Relaxed structures from a DFT study of As on Ga's site near the interface of Al2O3 on cation-terminated In0.5Ga0.5As(001)

They can include metastable forms and reference structures, such as a clean host or a free molecule. Learned potentials proposed many of the starting structures, and made any amorphous part.

A periodic cell (Al58As49Ga27H2In28O98, charge +1, net moment 1 μB), relaxed in HSE06:
262
Lattice="11.849 0 0 0 11.7451 0 0.4268 0.5867 31.418" pbc="T T T"
In 6.51 5.659 0.019
In 0.533 0.081 0.109
Ga 9.073 3.128 0.058
O 7.88 10.562 0.137
Ga 2.68 3.316 0.245
In 11.407 6.603 0.268
In 6.15 0.034 0.467
Ga 2.953 9.136 0.852
Ga 8.98 9.254 0.864
As 4.408 4.739 1.522
As 7.658 1.802 1.648
As 10.261 4.693 1.645
As 1.711 1.676 1.844
As 1.55 7.457 1.819
As 7.538 7.458 1.77
As 10.573 10.76 1.886
As 4.448 10.61 2.018
In 0.061 3.224 3.121
In 5.952 3.267 3.078
Ga 9.046 0.368 3.22
Ga 3.117 6.082 3.19
Ga 8.91 6.063 3.247
In 6.024 8.963 3.31
In 0.113 9.107 3.324
Ga 3.038 0.344 3.405
As 1.702 4.637 4.637
As 7.659 10.549 4.634
As 4.495 1.803 4.722
As 10.336 1.841 4.717
As 7.542 4.628 4.7
As 4.355 7.59 4.742
As 10.328 7.568 4.679
As 1.706 10.549 4.8
In 6.066 0.257 6.143
In 0.125 6.133 6.128
Ga 8.989 9.079 6.131
In 11.915 0.318 6.165
Ga 3.062 3.223 6.157
Ga 8.949 3.234 6.193
In 6.006 6.144 6.174
Ga 3.054 9.088 6.24
As 1.69 1.764 7.633
As 4.412 4.683 7.641
As 10.357 4.696 7.63
As 7.609 7.64 7.623
As 10.335 10.555 7.615
As 7.613 1.741 7.659
As 1.671 7.612 7.66
As 4.449 10.573 7.65
Ga 3.054 0.294 9.095
Ga 8.988 0.267 9.1
In 6.014 3.23 9.107
In 11.935 3.215 9.112
Ga 3.062 6.151 9.095
Ga 9.001 6.182 9.079
In 6.027 9.1 9.118
In 11.913 9.097 9.101
As 10.359 1.718 10.585
As 4.415 1.768 10.575
As 1.673 4.721 10.562
As 7.63 4.723 10.552
As 4.448 7.591 10.571
As 10.346 7.625 10.602
As 1.654 10.579 10.56
As 7.622 10.565 10.593
Ga 3.02 9.059 11.945
In 6.058 0.345 12.029
Ga 8.998 3.241 11.989
Ga 3.039 3.261 11.999
In 11.93 0.264 12.109
In 6.092 6.193 12.079
In 11.969 6.178 12.077
Ga 8.966 9.083 12.061
As 4.4 10.537 13.336
As 1.653 1.858 13.495
As 7.623 1.859 13.51
As 4.455 4.7 13.476
As 10.36 4.675 13.499
As 7.671 7.632 13.635
As 1.705 7.672 13.55
As 10.314 10.501 13.573
Ga 3.063 0.283 14.728
Ga 8.966 0.345 14.921
Ga 3.117 6.165 14.923
In 5.949 9.175 14.892
In 5.987 3.274 15.027
In 11.899 3.275 15.068
Ga 9.111 6.102 15.074
In 11.815 8.938 15.09
As 1.576 10.732 16.182
As 4.513 1.502 16.288
As 1.827 4.699 16.424
As 7.309 10.888 16.356
As 10.325 1.696 16.485
As 4.493 7.665 16.472
As 7.657 4.657 16.554
As 10.621 7.215 16.718
As 8.865 9.245 17.351
Ga 2.869 9.185 17.483
Ga 3.037 2.87 17.576
In 6.509 6.631 17.827
In 0.323 0.509 17.924
Ga 8.845 2.915 18.016
In 6.028 0.534 18.282
O 1.455 8.193 18.256
In 1.048 6.137 18.445
O 9.665 10.39 18.362
O 1.607 2.074 18.544
O 7.646 8.44 18.493
O 7.818 1.547 18.919
O 4.24 3.376 18.915
H 9.597 3.734 19.1
O 2.825 10.162 19.159
O 3.107 6.072 19.515
O 4.423 0.763 19.667
Al 4.398 4.902 19.724
O 5.868 5.922 19.702
Al 1.348 9.191 19.69
O 0.727 4.502 19.792
O 5.76 10.254 19.786
O 11.778 11.669 19.888
Al 7.205 9.29 20.041
Al 10.208 10.614 20.036
Al 1.177 2.845 20.063
O 11.471 9.304 20.216
Al 4.106 10.848 20.213
O 12.049 6.856 20.545
Al 4.392 2.349 20.606
Al 8.037 1.502 20.711
O 8.787 9.675 20.844
O 6.311 2.372 20.922
O 11.501 2.421 20.861
O 9.607 0.452 21.001
O 2.288 8.434 20.998
O 2.568 2.824 21.132
Al 2.933 6.831 21.07
O 4.56 4.134 21.309
Al 0.469 5.342 21.294
O 6.993 8.026 21.255
Al 6.03 6.568 21.363
Al 11.501 0.727 21.541
O 8.665 3.059 21.533
Al 11.332 8.12 21.489
O 3.283 10.675 21.865
O 7.367 12.031 21.905
Al 10.372 3.23 22.002
Al 6.973 3.658 21.994
O 4.422 6.842 21.991
O 2.08 5.609 22.063
O 4.357 1.287 22.208
O 10.899 4.91 22.249
O 1.253 0.856 22.429
Al 3.066 4.052 22.444
O 6.898 5.395 22.359
O 9.916 7.503 22.355
Al 8.392 8.524 22.361
Al 2.271 9.298 22.557
Al 6.018 1.143 22.652
O 0.458 8.913 22.724
Al 8.992 11.493 22.713
Al 2.927 0.429 22.829
O 10.889 11.253 22.806
O 11.034 2.297 23.324
O 6.642 2.687 23.411
Al 10.217 6.108 23.505
O 8.624 9.916 23.499
O 1.587 3.715 23.608
O 4.17 4.693 23.734
O 2.989 8.124 23.671
Al 1.03 2.028 23.808
Al 3.822 6.518 23.836
O 7.687 7.671 23.8
Al 11.869 10.228 23.84
O 8.928 1.061 23.956
Al 7.175 6.022 24.073
O 1.852 10.35 24.112
O 8.908 5.198 24.218
O 2.817 1.299 24.376
O 11.749 6.368 24.394
O 6.222 12.182 24.378
Al 7.434 1.691 24.614
O 5.374 6.837 24.635
Al 1.177 5.104 24.701
Al 10.327 1.69 24.976
Al 8.265 8.946 25.009
Al 2.458 8.981 25.123
O 12.101 1.376 25.247
Al 5.063 4.507 25.242
O 2.621 5.952 25.213
O 11.047 9.59 25.244
O 6.795 4.759 25.254
O 6.422 9.548 25.334
O 9.554 7.55 25.473
Al 8.544 4.152 25.703
Al 11.457 7.778 25.686
O 10.274 3.384 25.8
Al 5.457 8.166 25.837
Al 3.711 1.417 25.907
Al 6.122 11.207 25.873
O 7.919 2.501 26.026
O 4.668 2.947 25.997
O 1.284 8.32 26.212
O 3.788 8.722 26.223
O 9.773 0.509 26.332
O 1.054 4.304 26.291
O 4.609 11.773 26.543
O 8.637 9.688 26.624
Al 10.32 10.513 26.713
O 4.533 5.329 26.841
Al 0.767 1.03 26.86
Al 2.633 5.093 26.996
O 11.174 6.575 27.031
Al 9.412 6.663 27.009
O 6.587 7.46 27.037
O 2.418 1.462 27.138
Al 11.455 3.665 27.107
O 12.13 11.161 27.085
O 8.715 5.077 27.231
O 6.984 12.059 27.212
Al 8.481 1.313 27.421
Al 2.646 8.072 27.604
Al 4.859 3.652 27.753
O 11.577 2.06 27.879
O 1.942 6.441 27.961
Al 7.65 8.847 27.98
Al 5.606 6.337 28.092
O 3.112 3.799 28.191
O 10.843 9.457 28.209
Al 12.131 6.209 28.439
O 4.19 7.525 28.417
O 8.888 7.49 28.405
O 6.063 9.696 28.373
Al 5.444 12.102 28.368
O 4.928 2.086 28.495
O 8.669 2.713 28.526
O 6.238 4.641 28.467
Al 0.411 10.375 28.622
Al 7.981 4.274 28.715
O 11.782 4.497 28.686
O 2.006 9.499 28.685
Al 3.1 1.939 28.772
O 9.279 12.113 28.885
O 3.738 11.887 29.141
Al 10.696 1.332 29.276
Al 9.994 8.477 29.438
Al 5.232 8.558 29.4
O 8.453 9.529 29.453
O 6.236 7.125 29.714
O 11.456 7.193 29.665
O 11.834 11.72 29.745
Al 3.065 10.456 29.761
Al 8.109 11.172 29.799
O 6.536 12 29.84
O 1.729 2.115 29.919
Al 0.657 3.529 30.03
O 8.311 4.786 30.432
O 10.903 2.669 30.548
O 4.226 9.365 30.568
H 4.136 3.249 30.679
O 1.506 4.638 31.072
O 10.425 8.782 31.167
O 2.187 10.756 31.248

A periodic cell (Al58As49Ga27H2In28O98, charge +1, net moment 1 μB), relaxed in HSE06:
262
Lattice="11.849 0 0 0 11.7451 0 0.4268 0.5867 31.418" pbc="T T T"
In 6.515 5.614 0.044
In 0.491 0.074 0.113
Ga 9.068 3.1 0.073
O 7.887 10.594 0.119
Ga 2.667 3.279 0.234
In 11.421 6.597 0.306
In 6.146 0.044 0.449
Ga 8.97 9.262 0.842
Ga 2.929 9.159 0.874
As 4.396 4.708 1.522
As 10.26 4.675 1.648
As 7.65 1.791 1.665
As 1.699 1.66 1.841
As 1.555 7.461 1.842
As 7.542 7.451 1.757
As 10.557 10.751 1.897
As 4.456 10.616 2.018
In 0.063 3.212 3.127
In 5.946 3.256 3.092
Ga 9.04 0.359 3.234
Ga 3.123 6.069 3.192
Ga 8.908 6.057 3.244
In 6.027 8.954 3.302
In 0.102 9.104 3.338
Ga 3.039 0.338 3.404
As 1.708 4.624 4.638
As 7.661 10.532 4.639
As 4.493 1.79 4.731
As 10.341 1.829 4.721
As 7.544 4.621 4.699
As 4.364 7.578 4.737
As 10.325 7.553 4.684
As 1.71 10.541 4.8
In 6.069 0.243 6.146
In 0.129 6.118 6.126
Ga 8.992 9.064 6.14
In 11.923 0.308 6.172
Ga 3.067 3.213 6.166
Ga 8.957 3.227 6.189
In 6.012 6.134 6.177
Ga 3.059 9.073 6.233
As 7.627 1.729 7.648
As 1.699 1.752 7.641
As 4.424 4.67 7.646
As 10.364 4.682 7.63
As 7.615 7.623 7.63
As 10.348 10.538 7.617
As 4.454 10.553 7.646
As 1.68 7.592 7.651
Ga 3.07 0.278 9.096
Ga 8.998 0.255 9.094
In 6.038 3.216 9.103
In 11.943 3.206 9.114
Ga 3.069 6.137 9.096
Ga 9.009 6.164 9.084
In 6.03 9.084 9.12
In 11.933 9.078 9.099
As 4.453 1.743 10.562
As 10.374 1.7 10.581
As 1.686 4.705 10.564
As 7.646 4.703 10.562
As 4.449 7.578 10.574
As 10.356 7.614 10.595
As 1.683 10.55 10.558
As 7.625 10.559 10.579
In 6.074 0.321 12.048
Ga 3.079 3.237 11.973
Ga 9.011 3.209 11.998
Ga 3.05 9.054 11.975
Ga 8.971 9.082 12.037
In 11.948 0.232 12.089
In 6.091 6.175 12.073
In 11.979 6.172 12.071
As 1.742 1.773 13.439
As 4.447 10.509 13.391
As 7.65 1.817 13.531
As 10.401 4.638 13.488
As 4.468 4.671 13.467
As 1.701 7.672 13.555
As 7.648 7.666 13.597
As 10.3 10.51 13.553
Ga 3.106 11.984 14.796
Ga 9.021 6.075 14.947
Ga 3.151 6.178 14.901
Ga 8.997 0.326 14.986
In 5.97 3.199 15.019
In 12.007 3.182 14.964
In 5.998 9.191 15.005
In 11.828 9.017 15.066
As 1.902 4.61 16.327
As 1.581 10.73 16.27
As 4.556 1.454 16.377
As 10.483 1.662 16.445
As 7.623 4.686 16.433
As 4.464 7.64 16.471
As 7.343 10.936 16.5
As 10.484 7.288 16.559
Ga 2.766 9.054 17.541
Ga 3.11 2.889 17.629
Ga 9.095 3.172 17.768
In 6.508 6.622 17.769
As 8.68 9.399 17.836
In 0.56 6.017 18.002
In 0.452 0.564 18.086
O 1.463 7.878 18.238
O 7.495 8.303 18.413
In 6.02 0.628 18.556
O 1.61 2.257 18.629
O 8.093 1.906 18.691
H 9.958 4.094 18.703
O 4.38 3.329 18.918
O 2.59 9.995 19.172
O 8.523 10.457 19.361
O 4.02 0.787 19.589
O 3.487 5.899 19.611
Al 4.81 4.819 19.745
Al 1.131 8.719 19.74
O 0.727 4.812 19.768
O 6.167 6.004 19.757
O 5.541 10.416 19.831
O 11.353 9.457 19.896
O 11.561 11.925 19.996
Al 1.207 3.142 20.085
Al 3.812 10.857 20.139
Al 10.161 10.799 20.215
Al 8.266 1.754 20.417
O 6.515 1.428 20.612
Al 4.357 2.268 20.576
O 11.891 7.244 20.578
Al 7.08 10.017 20.581
O 11.523 2.655 20.832
Al 3.163 6.803 21.001
O 2.346 8.319 21.007
O 2.714 3.143 21.132
O 5.361 3.781 21.089
O 9.454 0.62 21.155
Al 0.441 5.72 21.238
O 8.628 3.302 21.326
Al 6.25 6.831 21.346
O 7.163 8.377 21.349
Al 10.94 8.5 21.444
O 9.53 9.737 21.56
Al 11.437 0.988 21.684
O 3.117 10.697 21.841
Al 10.354 3.429 21.934
Al 6.923 3.818 21.929
O 2.085 5.747 22.043
O 4.599 6.936 22.005
O 7.259 11.141 21.977
O 4.415 1.214 22.126
O 10.962 5.06 22.228
Al 6.134 0.801 22.367
O 1.293 1.069 22.354
O 6.995 5.551 22.361
O 9.86 7.477 22.495
Al 2.173 9.281 22.506
Al 2.821 4.165 22.584
Al 8.455 8.589 22.647
O 0.353 9.115 22.561
Al 2.926 0.486 22.772
Al 9.046 11.313 22.79
O 6.736 2.477 23.027
O 10.939 11.467 22.976
O 10.961 2.343 23.209
Al 10.252 6.127 23.548
O 4.169 4.736 23.55
O 1.461 3.792 23.672
O 2.918 8.127 23.667
Al 1.034 2.066 23.831
Al 3.82 6.58 23.751
O 8.858 1.017 23.871
O 8.699 9.901 23.858
Al 11.844 10.271 23.875
O 7.589 7.691 23.951
Al 7.246 6.001 24.084
O 1.8 10.334 24.145
O 8.943 5.186 24.241
O 2.79 1.381 24.32
O 6.19 12.138 24.265
Al 7.358 1.686 24.448
O 11.741 6.421 24.479
O 5.272 6.741 24.746
Al 1.121 5.162 24.805
Al 10.259 1.637 24.889
Al 2.421 8.982 25.139
O 12.049 1.395 25.206
Al 4.972 4.709 25.212
O 6.752 4.692 25.152
O 2.669 5.862 25.212
Al 8.19 8.91 25.219
O 11.061 9.57 25.285
O 6.36 9.528 25.428
O 9.504 7.55 25.591
Al 8.52 4.101 25.691
O 10.238 3.338 25.778
Al 11.414 7.801 25.778
Al 6.069 11.229 25.793
Al 3.687 1.493 25.862
O 7.86 2.449 25.897
O 4.568 3.076 25.923
Al 5.411 8.131 25.909
O 3.749 8.712 26.244
O 1.009 4.314 26.346
O 1.274 8.288 26.251
O 9.736 12.217 26.265
O 4.568 11.825 26.456
Al 10.287 10.498 26.737
Al 0.724 1.032 26.826
O 8.609 9.671 26.779
O 4.513 5.372 26.911
Al 2.621 5.077 27.039
O 2.377 1.484 27.088
Al 11.391 3.645 27.116
O 11.149 6.546 27.088
Al 9.385 6.622 27.088
O 6.577 7.439 27.089
O 12.088 11.171 27.101
O 8.669 5.036 27.22
O 6.933 12.032 27.166
Al 8.439 1.268 27.335
Al 2.622 8.068 27.632
Al 4.841 3.668 27.712
O 11.533 2.037 27.865
O 1.928 6.425 27.993
Al 7.641 8.803 28.098
O 3.097 3.785 28.204
Al 5.583 6.329 28.154
O 10.854 9.407 28.217
Al 5.439 12.111 28.334
O 4.905 2.08 28.404
O 8.613 2.667 28.437
O 6.217 4.621 28.481
Al 12.121 6.17 28.482
O 8.873 7.43 28.504
O 4.171 7.541 28.452
O 6.085 9.671 28.483
Al 0.395 10.365 28.63
Al 3.077 1.93 28.733
Al 7.947 4.223 28.712
O 11.732 4.463 28.707
O 1.992 9.506 28.702
O 9.256 12.066 28.815
O 3.735 11.88 29.099
Al 10.659 1.29 29.254
Al 10.017 8.447 29.48
Al 5.207 8.544 29.466
O 8.479 9.496 29.541
O 11.463 7.163 29.707
O 6.202 7.099 29.764
Al 3.058 10.468 29.768
Al 8.09 11.156 29.78
O 11.792 11.695 29.756
O 6.535 12.029 29.814
O 1.705 2.08 29.889
Al 0.629 3.486 30.027
O 8.297 4.724 30.427
O 10.868 2.623 30.537
O 4.196 9.373 30.602
H 4.124 3.207 30.67
O 1.491 4.595 31.059
O 10.467 8.785 31.197
O 2.184 10.784 31.253

A periodic cell (Al58As49Ga27H2In28O98), relaxed in HSE06:
262
Lattice="11.849 0 0 0 11.7451 0 0.4268 0.5867 31.418" pbc="T T T"
In 6.51 5.613 0.043
In 0.486 0.076 0.112
Ga 9.065 3.1 0.071
O 7.88 10.593 0.118
Ga 2.665 3.276 0.232
In 11.421 6.593 0.304
In 6.141 0.044 0.45
Ga 8.964 9.26 0.839
Ga 2.923 9.158 0.87
As 4.398 4.699 1.522
As 10.261 4.669 1.645
As 7.652 1.787 1.664
As 1.7 1.654 1.839
As 7.542 7.444 1.756
As 1.557 7.453 1.838
As 10.556 10.743 1.895
As 4.456 10.606 2.016
In 0.062 3.202 3.129
In 5.948 3.246 3.097
Ga 9.041 0.348 3.237
Ga 8.91 6.047 3.244
Ga 3.125 6.059 3.194
In 6.026 8.944 3.305
In 0.1 9.093 3.339
Ga 3.038 0.326 3.405
As 1.712 4.61 4.636
As 7.664 10.517 4.638
As 4.497 1.772 4.729
As 10.346 1.813 4.721
As 7.551 4.608 4.699
As 10.331 7.534 4.682
As 4.369 7.562 4.738
As 1.713 10.526 4.798
In 0.135 6.099 6.134
Ga 8.996 9.042 6.14
In 6.071 0.224 6.152
In 11.927 0.29 6.179
Ga 3.071 3.194 6.168
Ga 8.962 3.208 6.195
In 6.019 6.118 6.185
Ga 3.062 9.055 6.238
As 1.708 1.731 7.641
As 7.635 1.705 7.646
As 4.432 4.646 7.642
As 10.374 4.658 7.632
As 7.624 7.604 7.633
As 4.46 10.529 7.648
As 10.357 10.506 7.61
As 1.689 7.57 7.653
Ga 9.004 0.218 9.092
Ga 3.075 0.251 9.106
In 6.044 3.19 9.108
In 11.952 3.179 9.128
Ga 3.083 6.111 9.102
Ga 9.022 6.141 9.093
In 6.034 9.058 9.134
In 11.938 9.05 9.11
As 10.389 1.643 10.568
As 4.463 1.713 10.563
As 1.702 4.679 10.564
As 7.658 4.673 10.553
As 4.463 7.544 10.581
As 10.368 7.585 10.605
As 1.691 10.52 10.561
As 7.632 10.534 10.582
Ga 3.092 3.208 11.984
Ga 9.024 3.156 11.973
Ga 3.054 9.017 11.988
In 6.078 0.289 12.065
In 6.121 6.15 12.088
In 12.004 6.145 12.088
Ga 8.974 9.055 12.055
In 11.952 11.93 12.113
As 1.759 1.73 13.438
As 10.428 4.555 13.435
As 4.46 10.464 13.397
As 7.658 1.796 13.527
As 4.489 4.643 13.465
As 7.688 7.614 13.612
As 1.712 7.652 13.579
As 10.313 10.462 13.575
Ga 3.106 11.932 14.807
Ga 9.142 6.008 14.934
Ga 3.183 6.153 14.913
Ga 8.993 0.295 14.99
In 5.978 3.174 15.037
In 12.038 3.158 14.964
In 6.024 9.151 15.016
In 11.766 8.892 15.131
As 1.921 4.597 16.33
As 1.551 10.678 16.251
As 4.553 1.423 16.38
As 10.486 1.649 16.435
As 7.643 4.684 16.412
As 4.501 7.609 16.506
As 7.345 10.911 16.495
As 10.333 7.272 16.631
Ga 2.76 9.026 17.538
Ga 3.113 2.877 17.616
Ga 9.09 3.165 17.751
In 6.648 6.688 17.778
In 0.461 6.025 17.889
As 8.762 9.507 17.909
In 0.454 0.541 18.073
O 1.451 7.854 18.236
In 6.038 0.605 18.547
O 7.572 8.378 18.481
O 1.609 2.245 18.618
O 8.088 1.905 18.69
H 9.959 4.066 18.703
O 4.384 3.338 18.903
O 2.577 9.992 19.161
O 8.441 10.595 19.44
O 4.016 0.796 19.585
O 3.515 5.916 19.6
O 0.714 4.829 19.718
Al 4.837 4.838 19.708
O 6.198 6.025 19.747
Al 1.105 8.703 19.728
O 11.345 9.482 19.916
O 5.516 10.422 19.852
O 11.531 11.947 19.989
Al 1.196 3.163 20.05
Al 3.791 10.865 20.127
Al 10.131 10.823 20.217
Al 8.261 1.757 20.415
O 6.512 1.441 20.617
Al 4.354 2.286 20.552
O 11.874 7.267 20.589
Al 7.06 10.05 20.599
O 11.528 2.672 20.832
Al 3.162 6.816 20.98
O 2.332 8.326 21.002
O 2.704 3.155 21.111
O 5.364 3.802 21.069
O 9.459 0.658 21.195
Al 0.434 5.728 21.19
O 8.622 3.317 21.319
Al 6.249 6.851 21.336
O 7.148 8.403 21.372
Al 10.931 8.524 21.451
O 9.523 9.76 21.576
Al 11.425 1 21.676
O 3.099 10.714 21.837
Al 10.35 3.441 21.92
Al 6.92 3.834 21.914
O 2.077 5.755 22.014
O 4.595 6.955 21.997
O 7.243 11.164 22.012
O 4.406 1.243 22.122
O 10.962 5.074 22.206
Al 6.123 0.828 22.365
O 1.28 1.081 22.353
O 6.994 5.569 22.357
O 9.848 7.496 22.502
Al 2.161 9.292 22.497
Al 2.814 4.181 22.557
O 0.344 9.13 22.575
Al 8.446 8.612 22.655
Al 2.919 0.508 22.758
Al 9.035 11.336 22.802
O 6.727 2.506 23.03
O 10.932 11.493 23.005
O 10.954 2.369 23.213
O 4.159 4.753 23.537
Al 10.26 6.131 23.523
O 1.464 3.806 23.663
Al 3.822 6.597 23.727
O 2.909 8.137 23.662
Al 1.024 2.083 23.821
O 8.843 1.04 23.887
O 8.694 9.92 23.872
Al 11.841 10.288 23.882
O 7.584 7.707 23.966
Al 7.259 6.013 24.074
O 8.95 5.203 24.239
O 1.795 10.345 24.154
O 2.785 1.389 24.316
O 6.169 12.174 24.279
Al 7.342 1.716 24.452
O 11.734 6.428 24.477
O 5.258 6.754 24.744
Al 1.12 5.172 24.795
Al 10.258 1.649 24.88
O 6.75 4.714 25.147
Al 2.414 8.989 25.133
O 12.048 1.419 25.207
Al 4.966 4.733 25.199
O 2.666 5.869 25.214
Al 8.187 8.924 25.227
O 11.057 9.582 25.293
O 6.353 9.546 25.435
O 9.498 7.57 25.607
Al 8.516 4.116 25.688
O 10.228 3.347 25.782
Al 11.406 7.809 25.774
Al 6.064 11.248 25.793
Al 3.685 1.506 25.852
O 7.843 2.47 25.909
O 4.565 3.093 25.914
Al 5.407 8.143 25.902
O 1.27 8.293 26.249
O 3.744 8.723 26.241
O 1.002 4.325 26.34
O 9.736 12.232 26.267
O 4.566 11.842 26.466
Al 10.283 10.51 26.736
Al 0.724 1.046 26.821
O 8.604 9.687 26.788
O 4.513 5.385 26.908
Al 2.618 5.09 27.027
O 2.377 1.496 27.084
Al 11.388 3.654 27.11
Al 9.383 6.631 27.09
O 11.146 6.551 27.087
O 6.573 7.453 27.088
O 12.087 11.185 27.1
O 8.665 5.046 27.221
O 6.931 12.045 27.17
Al 8.437 1.281 27.331
Al 2.619 8.077 27.625
Al 4.838 3.681 27.7
O 11.534 2.048 27.864
O 1.928 6.433 27.99
Al 5.58 6.338 28.148
Al 7.641 8.811 28.1
O 3.094 3.798 28.195
O 10.854 9.417 28.219
Al 5.435 12.13 28.331
O 4.903 2.098 28.403
O 8.617 2.675 28.442
O 4.168 7.552 28.449
O 6.216 4.63 28.476
Al 12.122 6.177 28.476
O 8.871 7.436 28.509
O 6.09 9.678 28.495
Al 0.396 10.376 28.625
Al 3.075 1.944 28.727
Al 7.945 4.23 28.709
O 11.73 4.471 28.704
O 1.993 9.518 28.697
O 9.252 12.073 28.816
O 3.734 11.895 29.102
Al 10.656 1.299 29.249
Al 5.205 8.549 29.465
Al 10.019 8.454 29.48
O 8.483 9.503 29.544
O 11.466 7.169 29.704
O 6.196 7.101 29.764
Al 3.059 10.478 29.765
Al 8.085 11.163 29.776
O 11.789 11.703 29.754
O 6.531 12.041 29.814
O 1.705 2.088 29.884
Al 0.627 3.492 30.022
O 8.293 4.726 30.426
O 10.867 2.627 30.535
O 4.193 9.379 30.599
H 4.12 3.208 30.663
O 1.49 4.597 31.058
O 10.465 8.783 31.199
O 2.18 10.787 31.249
